{"compound": "Y3MgIr3Zn2", "space_group": "Amm2", "method": "DFT (r2SCAN)", "shear modulus [GPa]": 41.5, "Young's modulus [GPa]": 111, "Poisson ratio": 0.34, "density [g/cm³]": 9.51, "hydrostatic bulk modulus [GPa]": 113, "universal anisotropy index": 0.36}
{"compound": "TiPtZnAl", "space_group": "F-43m", "method": "DFT (r2SCAN)", "shear modulus [GPa]": 41.0, "Young's modulus [GPa]": 113, "Poisson ratio": 0.38, "density [g/cm³]": 9.34, "hydrostatic bulk modulus [GPa]": 163, "universal anisotropy index": 5.0}
{"compound": "Tm2Te5O13", "space_group": "P-1", "method": "r²SCAN+rVV10", "shear modulus [GPa]": 35.3, "Young's modulus [GPa]": 86.3, "Poisson ratio": 0.22, "density [g/cm³]": 6.70, "hydrostatic bulk modulus [GPa]": 49.7, "universal anisotropy index": 0.89}
{"compound": "Y2Ni3Rh", "space_group": "R-3m", "method": "DFT (r2SCAN)", "shear modulus [GPa]": 46.5, "Young's modulus [GPa]": 125, "Poisson ratio": 0.35, "density [g/cm³]": 8.05, "hydrostatic bulk modulus [GPa]": 138, "universal anisotropy index": 0.31}